KAuS (Cmcm)
functional: r²SCAN+rVV10 and r²SCAN
⟨ħω_LO⟩: 18 meV

AgBi₂VO₆ (R3)
functional: r²SCAN
⟨ħω_LO⟩: 52 meV